Computed values

r2SCAN+rVV10 run on triclinic CaPbSn2Cl8 (P-1) finished: 6s orbital population per Pb atom (occupied states) = 2.0, centre of gravity of the occupied Pb 6s states with respect to the top of the valence band = -6.50 eV, 6p orbital population per Pb atom (occupied states) = 1.2, 5s orbital population per Sn atom (occupied states) = 1.9, centre of gravity of the occupied Sn 5s states with respect to the top of the valence band = -4.25 eV, 5p orbital population per Sn atom (occupied states) = 1.3
r²SCAN run on Pd6InTe2 (P-62m) finished: 5s orbital population per Te atom (occupied states) = 1.7, tellurium 5s band centre (filled states only, Fermi level at zero) = -12.50 eV, 5p orbital population per Te atom (occupied states) = 4.0, tellurium 5p band centre (filled states only, Fermi level at zero) = -4.84 eV